Simulation summary

Task: estimate the r2SCAN+rVV10 result for Mg_1 on Al(100).
Answer: distance to the nearest Al atom (at the easiest hop's saddle) 2.78 Å, height above the clean surface's outermost atom (at the easiest hop's saddle) 2.24 Å and magnitude of its Hirshfeld spin moment (at the easiest hop's saddle) 0.49 μB